r2SCAN on r2SCAN+rVV10 geometries predicts that a surface Si atom (bonded to 4 O, and to C of the adsorbate; 1.6 Å below the adsorbate-free surface's top heavy atom) beside intact adsorbed CH2 on α-cristobalite SiO2(101) with 4.9 single silanols per nm² (coverage 0.61 per nm²) (remark: at best metastable, as a reacted form is lower) has a ground-state Bader charge of Si of 3.18 e and a Q_Bader of Si (final state, incl. core-hole charge) of 3.19 e. r2SCAN on r2SCAN+rVV10 geometries predicts that a surface Si atom (bonded to 4 Si; 1.0 Å below the adsorbate-free surface's top heavy atom; one of 2 alike) beside intact adsorbed SOCl2 on clean Si(100)-p(2×2) surface with asymmetric dimers (adsorption density 0.85 nm⁻²) (remark: at best metastable, as a reacted form is lower; a bond of the surface opens) has a ground-state Bader charge of Si of -0.15 e, a Q_Bader of Si (final state, incl. core-hole charge) of -1.34 e and an initial-state ΔBE(Si 2p3/2) range across like atoms (max − min) of 0.12 eV. r2SCAN on r2SCAN+rVV10 geometries gives a Si atom (in SiH2; bonded to 2 H, and to 2 N of the surface) of the adsorbed product of the step N-H* + N-SiH3* → (N)2SiH2* + H2 (earlier: SiH3(NiPr2) binds at N-H and loses NiPr2 as HNiPr2) on β-Si3N4(0001) with 6.0 NH2 and 6.0 NH per nm² (coverage 0.67 per nm²) (remark: the product may have lower forms) a ground-state Bader charge of Si of 2.86 e, a Q_Bader of Si (final state, incl. core-hole charge) of 2.42 e and a ΔN_Bader of the adsorbate (core-hole state minus ground state, overestimates charge transfer) of 0.66. r²SCAN predicts that Cl on C's site next to interstitial O in 4H-SiC (P63mc) (4H polytype, charge +1, on the C site with 4 Si at 1.89 Å) has a net atomic charge from Bader analysis for one Si atom 3.3 Å from the center of the defect of 2.74 e, a mean Bader charge per atom for 4 C atoms lying 3.5 Å from the defect center of -2.73 e and a net atomic charge from Bader analysis for one C atom 5.2 Å from the center of the defect of -2.73 e. r2SCAN on r2SCAN+rVV10 geometries predicts that a surface Si atom (bonded to 4 Co and 2 Si, and to Ta of the adsorbate; 1.5 Å below the adsorbate-free surface's top heavy atom) beside reacted TaCl5 (split into Cl3Ta (on Co and Si), Cl (on Si) and Cl (on Co and Si)) on clean Si-Co-Si trilayer-terminated CoSi2(111) (adsorption density 0.91 nm⁻²) (remark: other products may be lower) has a ground-state Bader charge of Si of 0.35 e and a Q_Bader of Si (final state, incl. core-hole charge) of -0.58 e.